{"compound": "glassy TiSi₂O₆", "system": "reaction Si-O + H2O → Si-OH + H-O of one molecule with one Si-O bond, one bond selected for low product energy, r = 1.64 Å, CN(attacked Si) = 4 O, CN(leaving O) = 1 Si + 1 Ti, angle at the leaving atom 140°", "method": "transition-state theory on r²SCAN+rVV10", "remark": "not checked against measurements; a learned potential made the glass; other bonds change too; the search is unsure in glasses with a metal; includes the molecule's move from another atom, where it may react more easily; no tunnelling or back reaction", "log10 of the rate constant in s⁻¹ from the pre-reaction complex at 400 °C": 4.6, "log10 of the rate constant in s⁻¹ from the pre-reaction complex at 900 °C": 8.2}
{"compound": "oxygen ingress at the (101̄1) face of ruthenium", "system": "O coverage 1.5 atoms/nm², from the most stable surface site to the most stable subsurface site up to 2.15 Å deep", "method": "BEEF-vdW + harmonic transition-state theory on rescaled rev-vdW-DF2 geometries and vibrations", "remark": "the same calculation in rev-vdW-DF2 missed its lab check", "log₁₀(k/s⁻¹) at 200 °C": -20.5, "log₁₀(k/s⁻¹) at 300 °C": -14.7, "log₁₀(k/s⁻¹) at 400 °C": -10.5}
{"compound": "glassy Hf₂Si₂O₅N₂", "system": "reaction Hf-O + NH3 → Hf-NH2 + H-O of one molecule with one Hf-O bond, at one 1.89 Å bond picked as typical, with the attacked Hf bonded to 3 O and 2 N, and the leaving O to 1 Si and 1 Hf at an angle of 157° to the bond", "method": "transition-state theory on r²SCAN+rVV10", "remark": "not checked against measurements; a learned potential made the glass; may be several orders of magnitude too high; the search is unsure in glasses with a metal; the attacked bond doesn't fully break; no tunnelling or back reaction", "log10 of the rate constant in s⁻¹ from the pre-reaction complex at 25 °C": -28.1, "log10 of the rate in s⁻¹, normalized per bond, at the equilibrium gas loading for 1 bar and 25 °C": -28.1}
{"compound": "subsurface F migration toward the (111) surface of Mo", "system": "weakest-bound F_ads of 3 per cell (5.8 atoms nm⁻²), starting 2.15–4.3 Å below the surface and ending in the first 2.15 Å below it, both at minimum-energy sites, coadsorbates staying on the surface", "method": "r²SCAN+rVV10 + harmonic transition-state theory on rescaled rev-vdW-DF2 geometries and vibrations", "remark": "not checked against measurements", "log₁₀(k/s⁻¹) at 200 °C": 9.4, "log₁₀(k/s⁻¹) at 300 °C": 10.1, "log₁₀(k/s⁻¹) at 400 °C": 10.5}
{"compound": "out-diffusion of fluorine at the stepped (211) surface of iridium", "system": "weakest-bound F_ads of 7 per cell (9.6 atoms nm⁻²), starting 2.15–4.3 Å below the surface and ending in the first 2.15 Å below it, both at minimum-energy sites, coadsorbates staying on the surface", "method": "r²SCAN+rVV10 + harmonic transition-state theory on rescaled rev-vdW-DF2 geometries and vibrations", "remark": "not checked against measurements; the saddle leads to a state with a displaced host atom", "log₁₀(k/s⁻¹) at 200 °C": 10.1, "log₁₀(k/s⁻¹) at 300 °C": 10.6, "log₁₀(k/s⁻¹) at 400 °C": 11.0}
{"compound": "outward diffusion of H at the Si-terminated ZrSi2(021) surface", "system": "axes c < a < b, the most weakly bound atom of an adsorbed layer of 9.8 H atoms/nm² (6 per cell), with the others left on the surface, from its most stable site 2.58 to 5.16 Å deep to that up to 2.58 Å deep, no tunneling", "method": "rev-vdW-DF2 + harmonic transition-state theory", "remark": "not checked against measurements", "log₁₀(k/s⁻¹) at 200 °C": 10.6, "log₁₀(k/s⁻¹) at 300 °C": 11.0, "log₁₀(k/s⁻¹) at 400 °C": 11.4}
{"compound": "N migration toward the interior of Ti₅Si₃ at its Si/Ti-terminated (0001) facet", "system": "N coverage 2.1 atoms/nm², from the most stable surface site to the most stable subsurface site up to 2.15 Å deep", "method": "r²SCAN+rVV10 + harmonic transition-state theory on rescaled rev-vdW-DF2 geometries and vibrations", "remark": "not checked against measurements; the slab may have a lower magnetic state", "log₁₀(k/s⁻¹) at 200 °C": 7.0, "log₁₀(k/s⁻¹) at 300 °C": 8.1, "log₁₀(k/s⁻¹) at 400 °C": 8.8}
{"compound": "hydrogenated amorphous silicon carbide (SiC:H) with 42% H (modelled as Si40C44H60)", "system": "reaction Si-H + H2S → Si-SH + H2 of one molecule with one Si-H bond, at one 1.49 Å bond picked for a low transition state, with the attacked Si bonded to 1 H and 3 C, and the leaving H to 1 Si", "method": "transition-state theory on r²SCAN+rVV10", "remark": "not checked against measurements; the glass is a bond-switching model; may be several orders of magnitude too high; no tunnelling or back reaction", "log10 of the rate constant in s⁻¹ from the pre-reaction complex at 25 °C": -11.5, "log10 of the rate in s⁻¹, normalized per bond, at the equilibrium gas loading for 1 bar and 25 °C": -19.7}